r2SCAN+rVV10 predicts that C10H18CoN2O8 (P21/c, No. 14) has a minimum H–O interatomic distance of 0.99 Å, a minimum H–C interatomic distance of 1.09 Å, a minimum C–O interatomic distance of 1.25 Å, a minimum N–C interatomic distance of 1.33 Å and a minimum Co–O interatomic distance of 2.06 Å.
r2SCAN meta-GGA gives La2PtAl3 (R-3m, No. 166) a minimum Pt–Al interatomic distance of 2.81 Å and a minimum La–Al interatomic distance of 3.29 Å.
r2SCAN+U predicts that NiTiF6 (Fm-3m) has a minimum Ti–F interatomic distance of 1.87 Å and a minimum Ni–F interatomic distance of 1.99 Å.
r2SCAN meta-GGA predicts that LaPdCuGe2 (P4/nmm, No. 129) has a minimum Cu–Ge interatomic distance of 2.50 Å, a minimum Pd–Ge interatomic distance of 2.52 Å and a minimum La–Ge interatomic distance of 3.27 Å.